Simulation summary

* amorphous mixed oxide of indium, gallium and zinc in the atomic proportions 5:1:6, In atom (neighbours O at 2.09, 2.19, 2.26 and 2.30 Å; nearest metal Zn at 2.90 Å; 1.79 Å from the defect) with the most spin in its sphere at an O vacancy holding one H (charge 0; as H on metal; the missing O was bonded to 2 In and 2 Zn; nearest metals In at 1.8 Å, In at 2.0 Å, In at 2.5 Å, Zn at 2.5 Å and Zn at 2.8 Å): r2SCAN meta-GGA (remark: a learned potential made the glass; it may ionize in a larger cell; this form is never the stable one in HSE06) s-orbital spin population in the atom's PAW sphere 0.085 electrons, p component of the local spin magnetization in the PAW sphere 0.054 electrons, n_d↑ − n_d↓ in the atom's PAW sphere 0.010 electrons
* one Cu atom on unsupported 1H-MoS2 monolayer at 4% biaxial tensile strain with a closest pair of S vacancies split between the two faces: HSE06+rVV10 on r²SCAN+rVV10 geometries (remark: the same calculation in r2SCAN+rVV10 missed its lab check) E_b at the lowest-energy site, relative to the free atom (positive = bound) 3.49 eV, saddle-point energy for permeation relative to the free atom -2.57 eV, energy relative to an adatom on the pristine sheet at its deepest site -1.50 eV, E_TS for penetration vs. adatom on the pristine sheet -0.58 eV
* B atom inserted into amorphous Ti42C17N41, inserted into the largest voids, then relaxed, average over sites: r2SCAN meta-GGA (remark: not checked against measurements; a learned potential made the glass) formation energy in the B-rich limit (bulk B reference) -0.11 eV
* Ru(0001) (clean surface), MoO2Cl2 adsorbed on a full inhibitor layer of acetylacetone (enol) (bound by Hacac → C5H7O2* + ½ H2; 2.5 per nm²), less one molecule per cell,, supercell area 1.57 nm², p_gas = 10 Pa: transition-state theory on rev-vdW-DF2//r²SCAN+rVV10 (remark: not checked against measurements; with estimated vibrations) log10 of the equilibrium site occupancy (fraction of sites) by the intact molecule at 400 °C, neglecting reactions 0.0
* gas-phase dissociative ionization e⁻ + ZrF4(PMe3) → ZrF4⁺ + PMe3 + 2 e⁻: B2GP-PLYP-D3(BJ)//ωB97X-D3(BJ) (remark: not checked against measurements) thermochemical threshold at 0 K 14.99 eV
* gas-phase reaction Ir(hfac)(cod) + NH3 → Ir(NH2)(cod) + Hhfac, cod: 1,5-cyclooctadiene, hfac: hexafluoroacetylacetonato: ωB97M-V//PBE0-D3(BJ) (remark: not checked against measurements; a species has a lower, rearranged form) molar enthalpy of reaction, Δ_rH_m, at 298 K 199.4 kJ/mol, free energy change ΔG for the reaction at 298 K, 1 bar 181 kJ/mol, free energy change ΔG for the reaction at 500 K, 1 bar 166 kJ/mol, free energy change ΔG for the reaction at 700 K, 1 bar 152 kJ/mol
* adsorbate-free Mo(110) surface, ordered monolayer of the carboxylic acid C9H18O2 (R-COOH → RCOO* + ½ H2, R = octyl), surface density 4.09 molecules per nm², 2 in each cell: rev-vdW-DF2 (remark: this kind of calculation missed its lab check; such changes were mostly too negative; a carboxylate has bent over, and binds through its carbon too) work-function modification Δϕ due to the coating -0.81 eV
* SiH2 adsorbed on fluorinated α-Al2O3(0001), with 15.3 bridging F per nm², coverage 0.73 per nm², reacted: SiH2F (with F from the surface, on Al): ωB97M-V//r²SCAN+rVV10 (remark: not checked against measurements; other products may be lower) reaction energy for chemisorption from the gas, with reaction at the surface (negative = exothermic) -0.33 eV
* the gas-phase oxidative addition Rh(MeCp) + SiH2Cl2 → RhH(SiHCl2)(MeCp): PBE0-D3(BJ)//ωB97X-D3(BJ) (remark: the same calculation in ωB97M-V missed its lab check on transition metals' reaction enthalpies) H(products) − H(reactants) at 298 K -224.6 kJ/mol
* SiH3SiH2 adsorbed on the Si-terminated CoSi2(111) surface precovered with 16.1 Si atoms/nm², slab area 1.12 × 10⁻¹⁴ cm² per cell: RPBE//rev-vdW-DF2 (remark: the same calculation in rev-vdW-DF2 missed its lab check on clean surfaces; a bond is so stretched that an adsorbate may be little more than its pieces) coverage-induced change in adsorption energy from the clean surface (positive if weaker) 0.32 eV
* decomposition of SiI2CH3* into CH3* + SiI2* on the Si-terminated (021) facet of TiSi2 in the C49 structure (cell axes a < c < b): rev-vdW-DF2 (remark: this method missed its lab check; further bonds break past the saddle) activation energy (E_a) relative to the adsorbed reactant state 1.53 eV
* adlayer of MoCp on Mo/N-terminated β-Mo2N(001), slab area 1.62 × 10⁻¹⁴ cm² per cell: rev-vdW-DF2 (remark: not checked against measurements) average formation energy per adsorbate with respect to solid Mo, CH4 gas and H2 gas, 0.6 adsorbates/nm² 5.11 eV, average formation energy per adsorbate with respect to solid Mo, CH4 gas and H2 gas, 1.9 adsorbates/nm² 4.74 eV, average formation energy per adsorbate with respect to solid Mo, CH4 gas and H2 gas, 3.1 adsorbates/nm² 4.80 eV, average formation energy per adsorbate with respect to solid Mo, CH4 gas and H2 gas, 3.7 adsorbates/nm² 4.88 eV, average formation energy per adsorbate with respect to solid Mo, CH4 gas and H2 gas, 4.3 adsorbates/nm² 5.15 eV, average formation energy per adsorbate with respect to solid Mo, CH4 gas and H2 gas, 4.9 adsorbates/nm² 5.50 eV
* La-substituted Al0.75Sc0.25N in the layered hexagonal phase, kept flat, with La at 12.5% cation-site occupancy, 0 GPa, Al30Sc12La6N48 quasirandom supercell, single configuration: r2SCAN meta-GGA (remark: not checked against measurements) a-axis lattice parameter 3.565 Å, lattice constant c 4.364 Å
* N on O's site in amorphous In-Ga-Zn oxide (In:Ga:Zn = 1:3:2), at an O site originally bonded to Ga at 1.84 Å, Zn at 1.89 Å, In at 2.16 Å, Fermi level at the conduction band minimum, against ½N2 and ½O2: r2SCAN meta-GGA (remark: a learned potential made the glass; not checked against measurements, and a related check on crystals missed; a single hole may be bound too weakly; one site in one model; may include the glass's own relaxation) defect formation energy, q = 0 4.38 eV
* SiCl⁺ + NCO⁻ channel in the electron-impact ion-pair dissociation of gas-phase SiCl(NCO): CCSD(T)//ωB97X-D3(BJ) (remark: not checked against measurements) thermochemical threshold at 0 K 8.44 eV
* dissociation of Ta(NH3)* into Ta(NH2)* and H* on N-terminated ε-TaN(10-11): RPBE//rev-vdW-DF2 (remark: this method puts whole depositions too far uphill) ΔE_r (each adsorbed species calculated separately) -1.19 eV
* adsorbed NO on the (211) surface of rhodium, slab area 1.07 × 10⁻¹⁴ cm² per cell: rev-vdW-DF2 E_ads per adsorbate at 0.9 nm⁻² (average, negative = bound) -2.89 eV, E_ads per adsorbate at 3.7 nm⁻² (average, negative = bound) -2.84 eV, E_ads per adsorbate at 5.6 nm⁻² (average, negative = bound) -2.76 eV, E_ads per adsorbate at 7.5 nm⁻² (average, negative = bound) -2.69 eV, E_ads per adsorbate at 9.4 nm⁻² (average, negative = bound) -2.59 eV, E_ads per adsorbate at 11.2 nm⁻² (average, negative = bound) -2.50 eV
* amorphous mixed oxide of indium, gallium and zinc in the atomic proportions 4:1:1, O atom (neighbours In at 2.13 Å (which has 5 O), In at 2.17 Å (6 O), In at 2.19 Å (5 O), In at 2.19 Å (6 O); 2.37 Å from the defect) at an O vacancy holding one H (charge +1; as H on metal; the missing O was bonded to 4 In; nearest metals In at 2.0 Å, In at 2.3 Å, In at 2.6 Å, In at 2.6 Å and In at 3.5 Å): r²SCAN ΔSCF (remark: not checked against measurements; a learned potential made the glass; without the cell's charged background, about 0.2 eV higher per unit of positive charge) O 1s core-level binding energy shift relative to the O average in the defect-free film 0.33 eV
* SiH2Cl2 on an initially clean, non-crystalline InGaZnO4 surface, undissociated, 0.86 molecules/nm²: r²SCAN+rVV10 (remark: not checked against measurements; one small patch, and a learned potential made the glass; at best metastable, as a reacted form is lower in r2SCAN+rVV10) E_ads (negative for stable adsorption) -0.98 eV
* (101)-oriented α-cristobalite SiO2 with a single-silanol surface concentration of 4.9 × 10¹⁴ cm⁻², surface O atom (bonded to H and Si, and to Zr of the adsorbate; 0.3 Å below the adsorbate-free surface's top heavy atom) beside intact adsorbed ZrCl4, adsorbed at a surface density of 0.61 × 10¹⁴ per cm²: HSE06 ΔSCF on r²SCAN+rVV10 geometries (remark: its lab check passed, but had no case like this) binding energy E_b of the oxygen 1s level with respect to the vacuum level of the surface without adsorbates (calibrated to one measured line) 538.91 eV, O 1s binding energy shift relative to the substrate peak 0.95 eV
* amorphous HfO2 surface with an OH density of 6.7 nm⁻², reaction O-H* + SiMe3(NHSiMe3) → O-SiMe3* + SiMe3(NH2) (SiMe3(NHSiMe3) = hexamethyldisilazane), 1.19 nm² of surface per supercell: r²SCAN+rVV10 (remark: one patch of a glass that a learned potential made) partial charge of the reacting O atom at the transition state from Bader analysis -1.37 e, partial charge of the reacting H atom at the transition state from Bader analysis 0.45 e, partial charge of the reacting Si atom at the transition state from Bader analysis 2.96 e, partial charge of the reacting N atom at the transition state from Bader analysis -1.71 e
* monoclinic (P21/c) Hf0.5Zr0.5O2 with Fe on 6.25% of the cation sites and compensating vacancies on 1.56% of the O sites, stress-free, one quasi-random Hf15Zr15Fe2O63 cell: GGA-PBEsol (remark: not checked against measurements) total energy relative to the ferroelectric orthorhombic phase (Pca21) -57.4 meV per formula unit
* O vacancy near the amorphous SiO2/amorphous InGaZnO4 interface (model 2), 2.1 Å into the amorphous InGaZnO4 from interface 2, total charge 0, reaction: the O vacancy + H2 → 2 H on its cations: r2SCAN meta-GGA (remark: one path at one site in one model; the H2 is bound to the site; not checked against measurements) saddle-point energy relative to the neutral site and H2 at infinite separation 1.13 eV, relative energy of the final state (zero: separated neutral site and H2 gas molecule) 0.03 eV
* aqueous half-reaction [SnF(OH)3(H2O)2] + 2 H⁺ + 2 e⁻ ⇌ [SnF(OH)(H2O)2] + 2 H2O: r²SCAN-D4/SMD//B3LYP-D4 with 12 explicit outer waters (remark: the method's mean absolute error on like measurements is 0.30 V) standard reduction potential on the SHE scale 0.06 V
* gas-phase electron-impact dissociative ionization e + Fe(CO)4(OH2) → Fe(CO)3(OH2)⁺ + CO + 2e: PBE0-D3(BJ)//ωB97X-D3(BJ) (remark: not checked against measurements; the double hybrid and the other functionals disagree; a ground state's spin is unsure) thermochemical threshold at 0 K 7.48 eV
* amorphous In-Ga-Zn oxide (In:Ga:Zn = 2:1:1), 11 O atoms (those within 4 Å of the defect) at an O vacancy (charge +2; the missing O was bonded to 3 In and 1 Zn; nearest metals In at 2.4 Å, Zn at 2.5 Å, In at 2.6 Å, In at 2.6 Å and In at 3.4 Å): r2SCAN meta-GGA (remark: not checked against measurements; a learned potential made the glass; without the cell's charged background, about 0.2 eV higher per unit of positive charge) initial-state contribution to the mean oxygen 1s binding-energy shift from the same atoms in the absence of the defect 0.13 eV
* reaction TiCp(NH)* + H* → Ti(NH)* + CpH* on N/Ti-terminated TiN(100): optB88-vdW//rev-vdW-DF2 (remark: this method puts whole depositions too far uphill) ΔE_r (each adsorbed species calculated separately) 2.21 eV
* clean anatase TiO2 (101) slab, ligand transfer O* + NbF5 → O-NbF4* + F*, which hands F to a top Ti atom (originally bonded to 5 O), periodic surface cell, 1.55 nm² in area: r²SCAN+rVV10 (remark: not checked against measurements) energy of adsorption before the reaction step (negative if bound) -2.12 eV, ΔE from the separated reactants to the product -1.88 eV, E_rxn at the lowest-energy site found, separated reactants → product -2.07 eV
* wet-etch step in which HCl in water breaks the Ge-O bond of the GeO2 cluster model GeF3-OGe(OH)3, associative mechanism, 3 additional explicit waters, preformed etchant complex at 1 mol/L: ωB97M-V/SMD//B3LYP-D4 (remark: this method missed its lab check) activation free energy at 25 °C (largest rise from the reactants or any earlier minimum) 24.8 kJ/mol, log10 of the Eyring rate constant per bond (s⁻¹) at 25 °C and 1 M preassociated etchant 8.5
* amorphous Si3N4 with 4.3 NH2 and 4.3 NH per nm², reaction N-H* + ZrCl4 → N-ZrCl3* + HCl, 1.16 nm² cell, gas at 10 Pa: transition-state theory on ωB97M-V//r²SCAN+rVV10 (remark: r2SCAN+rVV10 missed its lab check on sticking probabilities; an unconfirmed saddle; its edge-sharing tetrahedra may be unusually reactive; one patch of a glass that a learned potential made; the slab has a lower form; with estimated vibrations) Arrhenius activation energy for reaction from the adsorbed state (250 °C) 1.28 eV, base-10 logarithm of the unimolecular rate constant from the adsorbed state in s⁻¹ at 250 °C 0.3, log10(k_rev/s⁻¹) at 250 °C 10.3, log10 of the reactive sticking coefficient at 250 °C 0.0
* bare Pt(111) following hydrogen adsorption, 1.2 × 10¹⁴ cm⁻² H added, periodic surface cell, 0.80 nm² in area: r²SCAN+rVV10 (remark: r2SCAN+rVV10's magnetism here may be an artefact) mean net atomic charge (Bader) before modification, surface Pt that gains 1 added H neighbors -0.05 e, q_Pt from Bader analysis, averaged over surface Pt with 1 bonded added H, after modification -0.03 e, d_bb(Pt–Pt), mean over intact back bonds, before modification, surface Pt bonded to 1 added H 2.782 Å, ⟨d(Pt–Pt)⟩ of the intact back bonds after modification for surface Pt bonded to 1 of the added H atoms 2.815 Å
* an isolated pair of neutral Ti and Ag atoms, lowest electronic state found, relative to the separate atoms: scalar-relativistic CCSD(T) (remark: not checked against measurements; less sure, as one determinant describes the pair poorly) E_int at R = 2.2 Å -0.466 eV